Q: What does DFT-PBE give for GdNiCu2 [R-3m]?
A: The volume is 16 Å³/atom.

Task: estimate the r²SCAN+D4 result for S2O3Cl4 [P1].
Answer: volume 21 Å³/atom

Q: What does DFT-r2SCAN give for LiMn7IrGe3 [Imm2]?
A: The volume is 14 Å³/atom.

Task: estimate the r²SCAN+rVV10 result for Ba2SrSnN [Cmcm].
Answer: volume 32 Å³/atom

Q: What does r²SCAN+U give for Ra2TiReO6 [Cmm2]?
A: The volume is 14 Å³/atom.

Task: estimate the DFT-r2SCAN result for Sr2RhO4 [Cmce].
Answer: volume 14 Å³/atom

Task: estimate the DFT-r2SCAN result for LaMnCuGe2 [I-4m2].
Answer: volume 19 Å³/atom

Task: estimate the DFT-r2SCAN result for VW2CrB6 [Amm2] (spin polarization neglected).
Answer: volume 9 Å³/atom

Q: What does r²SCAN+rVV10 give for Sr(OH)2 [Cm]?
A: The volume is 12 Å³/atom.

Task: estimate the r²SCAN+U result for Ni5SiO8 [P-31m].
Answer: volume 10 Å³/atom

Q: What does r²SCAN+rVV10 give for Cs2CoPd2Se4 [Fmmm]?
A: The volume is 28 Å³/atom.

Task: estimate the DFT-r2SCAN result for RbKGdTaO5 [P4/nmm].
Answer: volume 17 Å³/atom